1. the gas-phase dissociation BH(OH2) → BH + H2O: PBE0-D3(BJ)//ωB97X-D3(BJ) (remark: not checked against measurements; a structure keeps a stray imaginary mode; the neutral has a lower form) BDE(0 K) 0.48 eV
2. dissociation of Sn(GeH3)Cl3 into Sn(GeH3)Cl2 and Cl in the gas phase: B2GP-PLYP-D3(BJ)//ωB97X-D3(BJ) (remark: not checked against measurements) BDE(0 K) 3.63 eV
3. the gas-phase dissociation MoClI → MoCl + I: r²SCAN-D4//ωB97X-D3(BJ) (remark: not checked against measurements) BDE(0 K) 2.68 eV
4. the gas-phase dissociation triazole → C2H2N3 (SMILES C1=NC=N[N]1) + H, parent molecule: 1,2,4-triazole: PBE0-D3(BJ)//ωB97X-D3(BJ) (remark: not checked against measurements) BDE(0 K) 4.61 eV
5. the gas-phase dissociation NbF2Cl2 → NbFCl2 + F: r²SCAN-D4//ωB97X-D3(BJ) (remark: not checked against measurements) BDE(0 K) 5.69 eV
6. gas-phase dissociation Al(tBu)Cl2 → Al(tBu)Cl + Cl: ωB97M-V//ωB97X-D3(BJ) (remark: not checked against measurements) BDE(0 K) 5.11 eV
7. dissociation of CFClBrI into CFClI and Br in the gas phase: r²SCAN-D4//ωB97X-D3(BJ) (remark: not checked against measurements) BDE(0 K) 2.34 eV
8. gas-phase dissociation Ti(OMe)3 → Ti(OMe)2 + OCH3: CCSD(T)//ωB97X-D3(BJ) (remark: not checked against measurements) BDE(0 K) 4.83 eV